Computed values

- amorphous HfO2 with 6.7×10¹⁴ OH/cm², reaction O-H* + HfCp2Me2 → O-Hf(C5H5)2Me* + CH4 (HfCp2Me2 = bis(cyclopentadienyl)dimethylhafnium) at a full inhibitor layer of trimethoxy(propyl)silane (bound by Si(nPr)(OMe)3 + H* → SiC5H13O2* + CH4O; 2.5 per nm²), less one molecule per cell,, 1.19 nm² cell, gas at 10 Pa: transition-state theory on optB88-vdW//r2SCAN+rVV10 (remark: not checked against measurements; one patch of a glass that a learned potential made; with estimated vibrations) Arrhenius activation energy of the reaction from the adsorbed state (250 °C) 1.33 eV, log10 of the rate constant of the reaction from the adsorbed state in s⁻¹ (250 °C) -1.3, log10 of the reverse rate constant in s⁻¹ (250 °C) -9.0, log10 of the reaction probability per collision (250 °C) -7.9
- Al3V (space group I4/mmm), V vacancy, D022 structure: RPBE (remark: the same calculation in r2SCAN missed its lab check on diffusion in compounds; uses lower magnetic states in which it wasn't relaxed) effective formation energy (stoichiometric crystal at 300 °C) 1.17 eV
- a single O adatom on Cu(111): r2SCAN+rVV10 distance to the nearest Cu atom (at its lowest site) 1.87 Å, height above the clean surface's outermost atom (at its lowest site) 1.16 Å, Bader charge (at its lowest site) -1.00 e, magnitude of its Hirshfeld spin moment (at its lowest site) 0.00 μB, energy in the hcp hollow less that in the fcc hollow 0.120 eV
- the reaction H2O* + I* → HI* + OH* on Si-terminated tetragonal MoSi2(112): r2SCAN+rVV10//rev-vdW-DF2 (remark: the same calculation in rev-vdW-DF2 missed its lab check; the top lies below the separated reactants or products) activation barrier from the separately adsorbed reactants 0.43 eV
- dissociation of adsorbed BO into adsorbed B and O on Rh(111): r2SCAN+rVV10//rev-vdW-DF2 (remark: not checked against measurements; the slab's lower magnetic state isn't used) reaction energy (each species adsorbed separately) 0.86 eV
- gas-phase dissociation MoEtCl3⁻ → MoCl3 + C2H5⁻: ωB97M-V//ωB97X-D3(BJ) (remark: not checked against measurements) dissociation energy at 0 K 4.77 eV
- amorphous HfO2 and amorphous SiO2 between TiN(001) electrodes with 1.7 more O per nm², O atom (bonded to 1 Al at 1.86 Å and 2 Hf at 2.07 to 2.09 Å; bonded to the added Al; 1.9 Å into the amorphous HfO2 from the electrode's outer plane) at Al on Ti's site (in the electrode's outer plane against the amorphous HfO2) in a stack: r2SCAN ΔSCF (remark: atoms' shifts narrowly missed their lab check; one small model of the interface) core-level O 1s binding-energy shift (relative to the same atom without the defect) 0.28 eV
- WHCl4(ads) → WCl4(ads) + H(ads) on the W(110) surface: rev-vdW-DF2 (remark: this method missed its lab check) activation barrier from the adsorbed reactant 0.44 eV
- CuAl (space group C2/m), Al on Cu's site, the 2a Cu site, cell with β = 125°: LAK + defect scattering theory (remark: not checked against measurements) residual resistivity in the dilute limit (averaged over directions) 3.03 μΩ cm per at.%
- gas-phase dissociation SeH(SMe)⁺ → SeH⁺ + SMe: ωB97M-V//ωB97X-D3(BJ) (remark: not checked against measurements) dissociation energy at 0 K 3.76 eV
- non-crystalline InGaZnO4 formed by cooling at 270 kelvin per picosecond, O atom (neighbours Zn at 1.93 Å (which has 4 O), Zn at 1.98 Å (5 O), Ga at 2.07 Å (6 O), In at 2.11 Å (6 O)), defect-free, quenched sample 1, 1 eV broadening, energy scale calibrated to ZnO's measured peak: LAK with a full core hole on r2SCAN geometries (remark: such values missed their lab check; a learned potential made the glass) onset of the O K-edge absorption (where the cross-section reaches 0.25 Mb) 532.30 eV, centroid of the O K-edge absorption (over 528 to 548 eV) 538.54 eV, peak energy of the O K-edge absorption (1st of 3 peaks) 534.8 eV, peak energy of the O K-edge absorption (2nd of 3 peaks) 538.8 eV, peak energy of the O K-edge absorption (3rd of 3 peaks) 541.7 eV
- SiO2 (silicon dioxide), PKA on the Si sublattice, α-quartz structure, bonded to 4 O, 180-atom cell at 0 K, kicked along [-0.76 1 -0.24 0.7], 9° from pointing at a bonded neighbour, on a line that passes 0.2 Å from the O atom 1.6 Å ahead: r2SCAN molecular dynamics farthest excursion of the struck atom (after a recoil of 29.7 eV) 1.07 Å
- a free-standing (111) film of 5 cation layers cut from monoclinic (P21/c) Hf0.5Zr0.5O2, Hf and Zr in alternate planes, with 6 H2O taken up on each face per 49 Å² cell: r2SCAN+rVV10 (remark: not checked against measurements; some molecules are loosely bound and turn easily; sensitive to the arrangement of H) magnitude of the difference between its faces' vacuum levels 0.04 eV, change in ionisation energy from the bare film (from the bulk band edge, mean of both faces) -1.16 eV
- polar orthorhombic (Pca21) ZrO2 with Sb on 6.25% of the cation sites and compensating vacancies on 1.56% of the O sites, stress-free, one quasi-random Zr30Sb2O63 cell: DFT (r2SCAN) (remark: not checked against measurements) mean optical permittivity 5.15
- shorted metal-ferroelectric-metal structure of Pca2_1 Hf0.5Zr0.5O2(001) with Mo(110) as top and bottom electrodes, 8 cation planes thick, ordered alloy, bcc Mo strained to fit the film, abrupt single-domain model, polarization counted from cubic fluorite, with 1/2 O removed for each outermost cation at its top interface: PBEsol with a finer k-mesh on r2SCAN+rVV10 geometries (remark: not checked against measurements) energy difference between the polarities (polarized up minus down) 0.15 J/m²
- Ir (space group Fm-3m), O-O pair (O off-centre on a vacant Ir site), 108-site supercell, 3.05 Å apart, on lattice sites 3.85 Å apart, sharing no host neighbours, each O beside 3 Ir: RPBE on rescaled r2SCAN geometries (remark: the same calculation in r2SCAN missed its lab check on indium's pairs in Cu and Ag; may include binding to the vacancy beside O; the interaction reaches far, so further shells and periodic images may matter) binding energy (positive if they attract) 0.303 eV